Computed values

crystal, space group, case, theory, remark, result
"In/1T-ZrS2 monolayer with one upper-face S monovacancy (one In atom, no substrate)", -, -, RPBE on r2SCAN+rVV10 geometries, not checked against measurements; the saddle is unconfirmed, "through-sheet diffusion barrier from above, starting at the landing site 3.41 eV; energy barrier for penetration through the sheet from below, measured from the landing site 3.57 eV"
bare Pt(111) surface, -, "reaction HfCp2Cl2 → C10H9Cl2Hf* + H* (by C-H scission; HfCp2Cl2 = dichlorobis(cyclopentadienyl)hafnium), lateral cell area 1.07 nm², under 10 Pa of gas", transition-state theory on r2SCAN+rVV10, "this method missed its lab check on sticking probabilities; a lower path may exist; a lower, reacted state exists; its electronic state is in doubt; with estimated vibrations", "Arrhenius activation energy of the reaction from the adsorbed state at 250 °C 0.30 eV; log10 of the attempt frequency for reaction from the adsorbed state in s⁻¹ at 250 °C 12.3; decadic logarithm of the rate coefficient in s⁻¹ for reaction out of the adsorbed state at 250 °C 9.4; log10 k_r (reverse reaction, k_r in s⁻¹) at 250 °C 5.8; log10 of the reaction probability per surface collision at 250 °C 0.0"
amorphous phase of In-Ga-Zn-O with 1:1:2 cation stoichiometry, -, "O atom (bonded to 1 Ga and 2 Zn; to 1 Ga and 3 Zn without the defect; 3.80 Å from the defect) at interstitial H (charge +1; as a hydroxyl; nearest metals Zn at 2.3 Å, Zn at 2.6 Å, Zn at 2.6 Å, In at 2.7 Å and In at 2.8 Å)", DFT (r2SCAN), "not checked against measurements; a learned potential made the glass; without the cell's charged background, about 0.2 eV higher per unit of positive charge; with the core hole its sign may differ", initial-state contribution to the O 1s binding energy shift from the average over O atoms in the defect-free film -0.46 eV; initial-state O 1s core-level binding energy shift relative to the same atom in the defect-free structure -0.47 eV
a regular In-O bond near the interface of amorphous Al2O3 on bixbyite In2O3(001), -, "0.3 Å into the amorphous Al2O3 from interface 1, total charge 0, reaction: In-O + H2 → In-H + H-O", r2SCAN+rVV10 + transition-state theory with a kT/h prefactor, one path at one site in one model; the bonds that change differ from those named; not checked against measurements, "decadic logarithm of the forward rate constant in 1/s, corrected for zero-point energy, at 125 °C 10.7; decadic logarithm of the forward rate constant in 1/s, corrected for zero-point energy, at 400 °C 11.8"
"dried amorphous SiO2, with strained, exposed Si and 1.4 free OH per nm²", -, "reaction PH3 → PH2* + H* (opening one of the surface's Si-O bonds), 1.45 nm² cell, gas at 10 Pa", transition-state theory on optB88-vdW//r2SCAN+rVV10, "r2SCAN+rVV10 missed its lab check on sticking probabilities; one patch of a glass that a learned potential made; the product can fall back, so it assumes a further step that takes 1 s; the slab has a lower form; with estimated vibrations", "lg(r_net / s⁻¹) per site, competing pathways excluded, T = 150 °C -5.0; lg(r_net / s⁻¹) per site, competing pathways excluded, T = 250 °C -5.1; lg(r_net / s⁻¹) per site, competing pathways excluded, T = 350 °C -6.0; lg(r_net / s⁻¹) per site, competing pathways excluded, T = 450 °C -6.7"
cassiterite (stannic oxide), -, "Fe substituting for Sn (FeSn), charge -1, spin 5/2, about D2h symmetry, nucleus: Sn with 6 O at 2.04 to 2.09 Å, 3.16 Å from the atom with the most spin, mean of 2 alike", PBEsol on HSE06 geometries, -, atomic spin population (Voronoi partitioning) 0.006 electrons
orthorhombic (Pca2_1) Hf0.5Zr0.5O2(001) ferroelectric capacitor with Ti-terminated TiN(111) electrodes at zero bias, -, "8 cation planes thick, ordered alloy, rock-salt TiN strained to fit the film, abrupt single-domain model, polarization counted from cubic fluorite, with 1/2 N added for each outermost cation at its top interface, polarized away from the top interface, at the interface that the polarization points away from", r2SCAN+rVV10, not checked against measurements; the film became distorted at an interface, signed distance from the film's outermost cation plane to its outermost oxygen atom (outward positive) 1.64 Å
"vacancy-compensated Sr-doped Pca2₁ ZrO2, Sr on 3.12% of cation sites and vacancies on 1.56% of O sites", -, "biaxially strained (-1%) (001) film, single Zr31SrO63 SQS, coherent polarization reversal, O-crossing path through Pbcm (cation planes traversed)", DFT (r2SCAN), not checked against measurements, "ΔE_sw (switching barrier) 137.6 meV per formula unit; energy of the polarization-reversed state with respect to the starting state, for a fixed dopant arrangement -0.1 meV per formula unit; spontaneous polarisation along c, taken as half the switched charge 64.6 μC/cm²"
perovskite GdScO3, -, "(001) film at +2% biaxial strain, space group P21/m", r2SCAN+rVV10, not checked against measurements, average Gd bond length 2.363 Å; shortest Gd–ligand distance 2.254 Å; effective CN of Gd atoms 5.9; greatest distance of any Gd atom from its ideal site 0.37 Å; average Sc bond length 2.110 Å; shortest Sc–ligand distance 2.059 Å
"TiN (100), bare", -, "reaction SiMe3(NHSiMe3) → hmds* + H* (by N-H scission, with the H going to the surface's N; SiMe3(NHSiMe3) = hexamethyldisilazane), lateral cell area 1.16 nm², under 10 Pa of gas", transition-state theory on optB88-vdW//r2SCAN+rVV10, "r2SCAN+rVV10 missed its lab check on sticking probabilities; the product can fall back, so it assumes a further step that takes 1 s; with estimated vibrations", "lg(r_net / s⁻¹) per site, competing pathways excluded, T = 150 °C -10.1; lg(r_net / s⁻¹) per site, competing pathways excluded, T = 250 °C -10.8; lg(r_net / s⁻¹) per site, competing pathways excluded, T = 350 °C -11.2; lg(r_net / s⁻¹) per site, competing pathways excluded, T = 450 °C -11.5"
hafnium orthosilicate, I41/amd, Ta substituting for Hf (TaHf), DD-RSH-CAM, this method missed its lab check on levels, emission bandwidth at room temperature for hole capture by a center of charge 0 0.74 eV
Mo(NH)I3* → Mo(NH)I2* + I* on the Mo/N-terminated β-Mo2N(001) surface, -, -, harmonic transition-state theory on optB88-vdW//rev-vdW-DF2, the same calculation in rev-vdW-DF2 missed its lab check on barriers; the program warned about an electronic state, "log10 of the forward rate constant in s⁻¹ at 200 °C 12.3; log10 of the forward rate constant in s⁻¹ at 300 °C 12.3; log10 of the forward rate constant in s⁻¹ at 400 °C 12.3; log10 of the site-normalized backward rate constant in s⁻¹ at unit coverages, 300 °C 6.5"